First-principles data

* AsBiCuK4Li (space group Cm): PET-OMAD-S (machine-learned potential) incompressibility 16 GPa
* F6MoNa2 (space group P-31m), ε_biax = -0.75% in the (10-10) plane: LDA theoretical VBM–CBM gap 0.00 eV